Ga3InN4 (R3m)
functional: r2SCAN
volume per atom: 12 A^3/atom

Li4Cl3Br (Pm-3m), +1.2% biaxial strain in the (001) plane
functional: r2SCAN
volume per atom: 18 A^3/atom

AuRhO2 (R-3m)
functional: PET-OMAD-S (machine-learned potential)
volume per atom: 12 A^3/atom

PbSbO2Br (No. 107)
functional: PBEsol
volume per atom: 19 A^3/atom

La3Lu3Bi2O6 (Cm)
functional: HSE06
volume per atom: 20 A^3/atom

Mg4YSc3Ir2 (No. 38), -2.25% biaxial strain in the (010) plane
functional: HSE06
volume per atom: 21 A^3/atom

TiVGe4 (F222)
functional: HSE06
volume per atom: 15 A^3/atom

ZnZr3Ti2 (No. 123)
functional: LDA
volume per atom: 18 A^3/atom

BaCuZnIn (No. 160)
functional: r2SCAN
volume per atom: 26 A^3/atom

InAlAsP (No. 59)
functional: PBEsol
volume per atom: 19 A^3/atom

zinc-blende Sn0.5Ge0.5
functional: r2SCAN
volume per atom: 29 A^3/atom

BeZn2Te3 (No. 156), at 2 GPa
functional: HSEsol
volume per atom: 25 A^3/atom

TaRuRh2 (P4/mmm)
functional: HSE06
volume per atom: 14 A^3/atom

Hf2ZrIr6Pt3 (C2/m)
functional: HSEsol
volume per atom: 15 A^3/atom

ZrAuAl (F-43m), -1% biaxial strain in the (001) plane
functional: r2SCAN
volume per atom: 21 A^3/atom

Ca2Ag3Ga (No. 8)
functional: BEEF-vdW
volume per atom: 24 A^3/atom

YSc3Pd4 (No. 123)
functional: PBEsol
volume per atom: 18 A^3/atom

PdCuSc2 (No. 225)
functional: LDA
volume per atom: 16 A^3/atom

K2Sn2Se5S (No. 1)
functional: MACE-MPA-0 (machine-learned potential)
volume per atom: 33 A^3/atom

Cd3HgS2Te2 (No. 156)
functional: N12
volume per atom: 30 A^3/atom

GePtO4 (No. 109)
functional: SevenNet-l3i5 (machine-learned potential)
volume per atom: 11 A^3/atom

Pd7Zn (No. 225)
functional: PET-OMAD-S (machine-learned potential)
volume per atom: 14 A^3/atom

KInO2 (P63/mmc)
functional: r2SCAN
volume per atom: 14 A^3/atom

Hg3SeTe2 (No. 119)
functional: Stillinger-Weber (force field)
volume per atom: 32 A^3/atom

Ag2SnSSe2 (No. 36)
functional: HISS
volume per atom: 27 A^3/atom

HfZrIr2As2 (No. 115)
functional: HSE06
volume per atom: 19 A^3/atom

BaSbAs (No. 65), at 4.5 GPa
functional: PBEsol
volume per atom: 28 A^3/atom

RhSc3S6 (No. 148)
functional: WC
volume per atom: 19 A^3/atom

KAgCdSeS (P-1)
functional: PET-MAD-S 1.6+D3(BJ) (machine-learned potential)
volume per atom: 27 A^3/atom

InAg4Sn (C2/m)
functional: PET-OMat-S (machine-learned potential)
volume per atom: 20 A^3/atom

MoNi2Al (P4/mmm)
functional: BLYP
volume per atom: 13 A^3/atom

BeCdSn2As4 (I-42m)
functional: MACE-MPA-0 (machine-learned potential)
volume per atom: 26 A^3/atom